Computed values

* non-crystalline Si₃N₄ with 4.3 surface NH₂ and 4.3 surface NH per square nanometer, reaction N-H* + Mo(NtBu)2(NMe2)2 → N-Mo(NtBu)2(NMe2)* + HNMe2 (Mo(NtBu)2(NMe2)2 = bis(tert-butylimido)bis(dimethylamido)molybdenum), 2.33 nm² supercell, gas pressure 10 Pa: transition-state theory on rev-vdW-DF2//r²SCAN+rVV10 (remark: this method missed its lab check on sticking probabilities; its edge-sharing tetrahedra may be unusually reactive; one patch of a glass that a learned potential made; the slab has a lower form) Arrhenius activation energy at 250 °C, relative to the adsorbed state 0.64 eV, log10 of the rate constant from the adsorbed state in s⁻¹ at 250 °C 3.8, log10 kr (reverse reaction, kr in s⁻¹) at 250 °C 11.7, log10 of the reaction probability at 250 °C -7.3
* process e⁻ + WCl₅(C₂H₄) → WCl₅⁻ + C₂H₄ (DEA, gas phase): PBE0-D3(BJ)//ωB97X-D3(BJ) (remark: not checked against measurements) thermodynamic energy threshold E_thr at 0 K -2.94 eV
* NiSi (Pnma, No. 62), MnP prototype, b < a < c setting, isotropic in-plane tensile strain in (010), perpendicular direction free to relax: r²SCAN (remark: not well converged with the k-mesh, so an early peak may not be real) average in-plane true stress at 16% biaxial strain 21.0 GPa, average in-plane true stress at 17% biaxial strain 22.0 GPa, average in-plane true stress at 17.6% biaxial strain 22.4 GPa, average in-plane true stress at 18% biaxial strain 22.1 GPa, average in-plane true stress at 18.5% biaxial strain 21.3 GPa, average in-plane true stress at 19% biaxial strain 19.6 GPa
* strontium- and germanium-codoped wurtzite GaN, with 8.33% and 8.33% of cation sites occupied, respectively, no applied stress, one SQS realization with cell contents Ga₄₀Sr₄Ge₄N₄₈, uniformly poled (one domain): r²SCAN+rVV10 (remark: not checked against measurements) elastic stiffness C11 301 GPa, elastic stiffness C12 123 GPa, elastic stiffness C13 100 GPa, elastic stiffness C33 325 GPa, elastic stiffness C44 79 GPa
* the reaction Al(acac)(CH3)2* → Al(CH3)2* + acac* on Ru(10-15), acac: acetylacetonate: rev-vdW-DF2 (remark: this method missed its lab check; only an estimate, as no saddle converged; further bonds break past the saddle) ETS − EIS, with the adsorbed reactant as initial state 0.21 eV, transition-state energy referenced to the vapor-phase reactant -2.68 eV
* two H trapped at one O vacancy in amorphous In–Zn–O with an In:Zn cation ratio of 1:1, avg. over sites: HISS + transition-state theory with r²SCAN prefactors (remark: a learned potential made the glass; not checked against measurements; a larger cell would probably lower r2SCAN's barrier at most sites) log10(Γ/s⁻¹) of the minimum-barrier 2 H(metal) → H(metal) + hydroxyl transition, q = 0, T = 100 °C -2.6, log10(Γ/s⁻¹) of the minimum-barrier 2 H(metal) → H(metal) + hydroxyl transition, q = 0, T = 250 °C 1.8, log10(Γ/s⁻¹) of the minimum-barrier 2 H(metal) → H(metal) + hydroxyl transition, q = 0, T = 400 °C 4.3
* polar o-Hf₀.₅Zr₀.₅O₂ co-doped with cation-site Nb (6.25%) and anion-site N (3.12%), zero stress, one Hf₁₅Zr₁₅Nb₂O₆₂N₂ special quasirandom structure (SQS): HSE06 (remark: not checked against measurements) a 5.258 angstrom, lattice parameter b 5.035 angstrom, unit-cell dimension along the c axis 5.069 angstrom
* hydroxylated monoclinic ZrO2(-111), with 4.5 bridging OH per nm², reaction O-H* + InMe3 → O-InMe2* + CH4 (first ligand exchange), simulation cell of area 1.33 nm²: r²SCAN+rVV10 slab HOMO energy vs. vacuum before reaction -6.53 eV, slab LUMO energy relative to vacuum before the reaction step -2.10 eV, change in the supercell dipole moment along the outward surface normal from the pre-reaction surface to the TS 0.07 e Å
* calcium-doped ZrO₂ in the polar Pca2_1 phase, Ca on 3.12% of cation sites with compensating V_O on 1.56% of O sites, (111)-oriented film at 0% biaxial strain, single Zr₃₁CaO₆₃ special quasirandom structure: r²SCAN (remark: not checked against measurements) average low-frequency dielectric constant at constant strain 25.9, out-of-plane static dielectric constant at fixed strain 26.4, mean electronic dielectric constant 4.96, clamped static relative permittivity along a (long axis) 21.8, b-axis static k value at fixed strain 27.4, clamped static relative permittivity along the polar axis c 28.5
* wurtzite-type Al₀.₇₅Sc₀.₂₅N with gadolinium substituted on 16.7% of the cation sites, no applied stress, one SQS realization with cell contents Al₂₈Sc₁₂Gd₈N₄₈, uniformly poled (one domain): r²SCAN+rVV10 (remark: not checked against measurements) elastic stiffness C11 257 GPa, elastic stiffness C12 140 GPa, elastic stiffness C13 126 GPa, elastic stiffness C33 203 GPa, elastic stiffness C44 84 GPa
* monoclinic Ga₂O₃, H in an interstitial position complexed with C replacing O, charge 0, spin 1/2, on the O site with 3 Ga at a mean 1.91 Å, about Cs symmetry, nucleus: O with 4 Ga at 1.87 to 2.09 Å, 2.87 Å from the atom with the most spin, mean of 2 alike: DD-PBE0 on HSE06 geometries (remark: this charge is never the stable one) isotropic part of the ¹⁷O hyperfine tensor -8.91 MHz, ¹⁷O dipolar hyperfine coupling T (A∥ = a_iso + 2T) -4.86 MHz, nuclear quadrupole coupling constant of ¹⁷O -2.58 MHz, integrated spin magnetization in the atom's Voronoi volume 0.026 electrons
* non-crystalline HfO₂ carrying 6.7 OH per nm² of surface, C atom (bonded to 2 H and 2 C) of intact adsorbed EtCOOH, surface coverage 0.84 nm⁻²: PBEsol ΔSCF on r²SCAN+rVV10 geometries (remark: its lab check passed, but had no case like this; one small patch, and a learned potential made the glass) C 1s binding energy (referenced to the vacuum level of the adsorbate-free surface, calibrated to one measured line) 290.48 eV
* cleavage of the Si–N bond of the silicon nitride cluster model Si(NHSiH₃)(NH₂)₂-NH₂ by H₃PO₄ in aqueous solution, with 3 extra explicit water molecules and 1 M etchant, via an associative route: LC-ωPBE-D3(BJ)/SMD//B3LYP-D4 (remark: this method missed its lab check) ΔG of the reactant complex vs. separated reactants (25 °C) -18.1 kJ mol⁻¹, first transition-state free energy referenced to the reactants at infinite separation (silicon–oxygen bond formation, 25 °C) 0.6 kJ mol⁻¹, free energy of intermediate 1 (adduct) at 25 °C with respect to the separated reactants -24.5 kJ mol⁻¹, Gibbs free energy change from the separated reactants to the second intermediate, an adduct, at 25 °C -71.8 kJ mol⁻¹, ΔG(separated reactants → H-transfer TS3) at 25 °C -58.6 kJ mol⁻¹, ΔG(INT3, adduct) vs. separated reactants at 25 °C -63.1 kJ mol⁻¹
* gas-phase reaction CoCp(CO) + Si(CH3)(OSiH3)3 → Co(Si(OSiH3)3)(CH3)Cp(CO), second reactant: a molecular model of a methyl; surface modeled: a low-k organosilicate: ωB97X-D3(BJ) (remark: a species has a lower, rearranged form; a species is a high-lying singlet, not what would really form) r_Si–C (broken bond, product geometry) 2.72 angstrom, Si–C Mayer bond order in the product (broken bond) 0.14, Co-Si distance in the product (new bond) 2.18 angstrom, MBO(Co–Si) for the new bond in the product 0.83, Co-C distance in the product (new bond) 1.98 angstrom, MBO(Co–C) for the new bond in the product 0.93
* a (001) superlattice of anatase TiO2 and SiO2, 2 and 2 cation planes in turn, stress-free, space group P21/m: PBEsol (remark: not checked against measurements) min. optical phonon freq. at Γ (24 atoms/cell, no NAC) 127 cm^-1, highest optical phonon frequency at q = 0 (24-atom cell, no non-analytical correction) 880 cm^-1
* pair of neutral F atoms in vacuum, lowest electronic state found, relative to the separated-atom limit: scalar-relativistic r²SCAN (remark: not checked against measurements) energy relative to the separated atoms at R = 1.3 Å -1.470 eV
* neutral Si–N bond hydrolysis in Si(CH₃)(OH)₂–NHSiH₃ (SiCN cluster model) in water, associative pathway in pure water, 3 extra explicit H2O: ωB97M-V/SMD//B3LYP-D4 (remark: this method missed its lab check; ωB97M-V's Si-N barriers are far below those from measured etch rates) gas-phase electronic contribution to the activation free energy at 25 °C 41.4 kJ mol⁻¹, continuum solvation contribution to ΔG‡ at 25 °C -5.9 kJ mol⁻¹, vibrational zero-point term in the activation Gibbs energy at T = 25 °C 12.6 kJ mol⁻¹, thermal contribution to the activation enthalpy (excluding zero-point energy) at 25 °C -4.9 kJ mol⁻¹, entropy term (-TΔS) of the free energy barrier at 25 °C 56.3 kJ mol⁻¹
* low-density amorphous InGaZnO₄ (5.53 g/cm³), O atom (bonded to 3 In and 1 Zn at 2.15 to 2.19 Å), sample 8, generated by quenching, no defect introduced: LAK on r²SCAN geometries (remark: such values missed their lab check; a learned potential made the glass) NQCC C_Q for ¹⁷O 4.32 MHz
* gaseous MoF5(NH2), name: amidopentafluoromolybdenum: binary-encounter-Bethe (BEB) theory on Hartree-Fock orbitals with an ωB97M-V threshold (remark: not checked against measurements; Hartree-Fock's electronic state may differ from DFT's) total electron-impact ionization cross section Q_ion(12 eV) 0.0212 Å², total electron-impact ionization cross section Q_ion(15 eV) 0.235 Å², total electron-impact ionization cross section Q_ion(20 eV) 0.961 Å², total electron-impact ionization cross section Q_ion(30 eV) 3.99 Å², total electron-impact ionization cross section Q_ion(50 eV) 7.52 Å², total electron-impact ionization cross section Q_ion(70 eV) 9.12 Å²
* Rh (Fm3̄m, No. 225), freestanding 1.14 nm thick membrane with (100) surface orientation, made, number of atomic layers N = 6: r²SCAN g(EF), electronic density of states per atom at the Fermi level 1.28 states/(eV atom)
* gas-phase dissociation Hf(NEtMe)3 → Hf(NEtMe)2 + NEtMe: ωB97M-V//ωB97X-D3(BJ) (remark: not checked against measurements) bond dissociation energy (BDE) at 0 K 3.77 eV
* interstitial F in non-crystalline In-Zn oxide of metal ratio In:Zn = 1:2, fluoride bridging three Zn atoms when the charge is -1, Zn–F bonds 1.97 Å, 2.05 Å and 2.40 Å long, EF at the conduction band bottom, F chemical potential taken from ½F₂: HSE06 (remark: a learned potential made the glass; not checked against measurements; one site in one model) defect formation energy, q = -1 -2.83 eV
* C DB (C3≡C•, central C on a top-layer Si site) near the SiO₂/4H-SiC interface (polar faces, model 4), 0.9 Å into the 4H-SiC from interface 1, the Si face, (0001), of 4H-SiC against SiO2, total charge 0, reaction: C-H + HF → C-F + H2: HSE06 (remark: one path at one site in one model; an end point may not be fully relaxed; more than one step, with one saddle converged; a lower spin state wasn't relaxed; not checked against measurements) relative energy of the transition structure (zero: neutral passivated defect alone + gaseous HF) 4.48 eV
* an adatom of F on free-standing monolayer 1T-ZrSe2: r²SCAN+rVV10+SOC (remark: depends on the cell's size; the same atoms are lower as another defect; such values missed their lab check) (1+/0) donor level above the valence band -0.89 eV, (1+/0) donor level below the conduction band 1.58 eV, charge-state transition energy E(+1/0) on the absolute vacuum scale -6.72 eV
* intermediate in the aqueous cleavage of the Si-O bond of Si(OSiH3)2(SiH3)-OSiH3 (a cluster model of silicon's native oxide) by water, 3 further explicit waters, in pure water, associative path; at this point: adduct: ωB97M-V/SMD//B3LYP-D4 WBI of the Si–O bond to the leaving group 0.44, central Si atomic charge (IAO) 1.50 e, IAO atomic charge on the departing O atom -0.98 e
* Si (Fd3̄m, No. 227), γ-line for a rigid shift of 1/6[112̄] on the (111) plane, glide-set plane, p-type with a carrier density of 2×10²⁰ cm^-3: PBEsol on r²SCAN geometries (remark: not checked against measurements) unstable stacking fault energy γ_usf with relaxation only normal to the slip plane 1709 mJ/m², generalized stacking fault energy (GSFE) at the end of the slip path, relaxed only normal to the fault plane 30.7 mJ/m²
* antipolar orthorhombic (Pbca) ZrO2 with Y on 6.25% of the cation sites and Ta on 6.25% of the cation sites, clamped to the polar phase's (001) plane at -2% biaxial strain, in its own lowest orientation, one quasi-random Zr28Y2Ta2O64 cell: PBEsol (remark: not checked against measurements) relative energy with respect to the ferroelectric Pca2_1 film -39.1 meV per formula unit
* indium-doped HfO₂ in the polar Pca2_1 phase, In on 6.25% of cation sites with compensating V_O on 1.56% of O sites, zero stress, single Hf₃₀In₂O₆₃ SQS cell, homogeneous polarization switching with polar and spacer layers interchanged: LDA (remark: not checked against measurements; another path to the same state is lower) transition-state energy for polarization switching, relative to the initial polar state 135.6 meV per formula unit
* (0001) surface of fluorinated α-Al₂O₃, 15.3 F atoms/nm², ligand transfer F* + GeCl4 → Cl* + GeFCl3, which hands Cl to a top Al atom (originally bonded to 3 O and 3 F), cell area 1.37 nm²: ωB97M-V//r²SCAN+rVV10 (remark: not checked against measurements; a surface atom is also pulled from its site; the product has a lower form) energy of the separated products relative to the separated reactants 2.84 eV, reaction energy of the product desorption step 0.74 eV
* amorphous In-Ga-Zn oxide (In:Ga:Zn = 5:1:6), In atom (bonded to 6 O; 2.73 Å from the defect) at interstitial H (charge +1; as a hydroxyl; nearest metals Zn at 2.6 Å, In at 2.7 Å, In at 2.7 Å, In at 2.9 Å and Zn at 2.9 Å): r²SCAN (remark: such values missed their lab check, which had only other elements; a learned potential made the glass) ¹¹⁵In quadrupole coupling C_Q (eQV_zz/h) -189 MHz, EFG asymmetry parameter η 0.72
* wurtzite-type Al₀.₆₇Sc₀.₃₃N with lanthanum substituted on 16.7% of the cation sites, film orientation (0001), biaxial strain -1%, one Al₂₄Sc₁₆La₈N₄₈ SQS, switching path: uniform, via layered hexagonal: LDA (remark: not checked against measurements) transition-state energy for polarization switching, relative to the initial polar state 257.7 meV per formula unit, energy offset of the reversed-polarization state from the starting state, without dopant migration 1.3 meV per formula unit, spontaneous polarization Ps (half the switched charge along c) 100.9 μC/cm2
* the gas-phase ion-pair formation e⁻ + SiMe(NCO) → Si(NCO)⁺ + CH3⁻ + e⁻: ωB97M-V//ωB97X-D3(BJ) (remark: not checked against measurements) thermodynamic energy threshold E_thr at 0 K 9.85 eV